Computed values

Bi2InTeSe3Cl [Cm] / r²SCAN (remark: doubtful: the cell and its end members may not have kept one structure) / mixing energy relative to Bi2InSe4Cl and Bi2InTe4Cl in the C2/m structure: -1.790 meV atom⁻¹